Computed values

## Fr2CdZn3F12 (space group No. 166)
r2SCAN meta-GGA results
DOS at EF with SOC: 0.23 per eV per atom

## Sc4CoIr2Zn (space group R-3m)
r2SCAN meta-GGA results
DOS at EF with SOC: 0.37 per eV per atom
SOC-corrected cohesive energy: 5.13 eV atom⁻¹

## Ta2Ru5Ge (space group No. 55)
r2SCAN meta-GGA results
DOS at EF with SOC: 0.54 per eV per atom

## Hg2ReF6 (space group No. 65)
r2SCAN+rVV10 results
DOS at EF with SOC: 0.15 per eV per atom

## Ba2HoReO6 (space group No. 225)
r2SCAN meta-GGA results
remark: 4f levels left out
DOS at EF with SOC: 0.29 per eV per atom

## Sr2Au3Ga4Sb (space group P-4m2)
r2SCAN meta-GGA results
DOS at EF with SOC: 0.32 per eV per atom

## V2Pd3Pt (space group Pmm2)
r2SCAN meta-GGA results
DOS at EF with SOC: 0.59 per eV per atom

## BaTiTe3 (space group No. 20)
r2SCAN+rVV10 results
DOS at EF with SOC: 0.17 per eV per atom

## Ba6AuI3Br2 (space group No. 12)
r2SCAN+rVV10 results
DOS at EF with SOC: 0.60 per eV per atom

## Ca2Pt4AgGe3 (space group No. 115)
r2SCAN meta-GGA results
DOS at EF with SOC: 0.51 per eV per atom

## Cu2AuZn (space group No. 119)
r2SCAN meta-GGA results
DOS at EF with SOC: 0.28 per eV per atom

## Mg2Au3Ga (space group No. 164)
r2SCAN meta-GGA results
DOS at EF with SOC: 0.26 per eV per atom

## half-Heusler LiAuSb
r2SCAN meta-GGA results
DOS at EF with SOC: 0.40 per eV per atom

## Ba2Pd4InSn3 (space group P-4m2)
r2SCAN meta-GGA results
DOS at EF with SOC: 0.66 per eV per atom

## In2Sn4Bi (space group No. 65)
r2SCAN meta-GGA results
DOS at EF with SOC: 0.52 per eV per atom

## Sc3Pt2Si4 (space group No. 12)
r2SCAN meta-GGA results
DOS at EF with SOC: 0.37 per eV per atom
SOC-corrected cohesive energy: 5.56 eV atom⁻¹